Within r2SCAN+rVV10//rev-vdW-DF2, (CH3)2NNH2* dissociation to CH3N(CH2)NH2* + H* at the (110) surface of molybdenum (remark: not checked against measurements) is found to have a reaction energy with each species adsorbed separately of -0.89 eV.